{"compound": "gas-phase dissociative ionization e⁻ + In(MeCp)Me2 → In(MeCp)Me⁺ + CH3 + 2 e⁻", "method": "B2GP-PLYP-D3(BJ)//ωB97X-D3(BJ)", "remark": "not checked against measurements", "0 K thermochemical limit for the reaction [eV]": 8.17}